Computed values

## NiAs-type niobium(II) sulfide
vdW-DF2 results
Debye temperature from elastic constants: 462.6 K

## ordered ScSi1.25Ge0.75 (Cm, No. 8)
PBEsol results
Debye temperature from elastic constants: 530.0 K

## ordered Mg0.6Hg0.4S (I-4m2, No. 119), lattice parameters set to Mg3Hg2Se5 values
PBEsol results
Debye temperature from elastic constants: 244.5 K

## Ta2CrCu (P4/mmm, No. 123)
HISS results
Debye temperature from elastic constants: 279.7 K

## Ta2Mo8AlNi (P-1, No. 2)
PBEsol results
Debye temperature from elastic constants: 391.9 K

## CaAu3Ni2 (P6/mmm, No. 191)
r2SCAN results
Debye temperature from elastic constants: 266.4 K

## InAlS3 (R3c, No. 161)
PBEsol results
Debye temperature from elastic constants: 383.8 K

## BaPdAuGa (R3m)
r2SCAN results
Debye temperature from elastic constants: 180.1 K

## BiSbTe (Pnma, No. 62), lattice parameters set to BiAsTe values
r2SCAN results
Debye temperature from elastic constants: 167.7 K

## ZrTiCo2 (Fm-3m)
PBEsol results
Debye temperature from elastic constants: 295.4 K

## Ta2Re (I4/mmm, No. 139)
HSE12 results
Debye temperature from elastic constants: 380.0 K

## PbBiAsSe5 (P-1)
HSE06 results
Debye temperature from elastic constants: 146.8 K

## InAl3N3P (Cm, No. 8)
r2SCAN results
Debye temperature from elastic constants: 490.9 K

## YGeSi (Cmcm, No. 63)
r2SCAN results
Debye temperature from elastic constants: 391.0 K

## La2NiSb (Pnma, No. 62)
r2SCAN results
Debye temperature from elastic constants: 220.2 K

## Sr2PdGa3 (Fmmm)
PET-MAD-S 1.6 (machine-learned potential) results
Debye temperature from elastic constants: 210.9 K